{"compound": "orthorhombic sodium cuprate(III)", "space_group": "Pnnm", "method": "r²SCAN+U, from the elastic constants", "v_L (polycrystal) [km s⁻¹]": 5.36, "polycrystalline transverse sound velocity [km s⁻¹]": 2.98, "Debye temperature θ_D calculated from elastic constants [K]": 410}